First-principles data

compound & space group & functional & lattice constant a [Å] & lattice constant c [Å] \\
\hline
Ti$_{4}$MoIr$_{3}$ & I4/mmm & DFT (r2SCAN) & 4.404 & 12.32 \\